Computed values

Q: What does VASP (PBE) give for 1 µm of AlGa3P4, doped to 3e16 cm⁻³ (remark: an upper limit)?
A: The log10 of the tunnelling current at breakdown is -20 A/cm².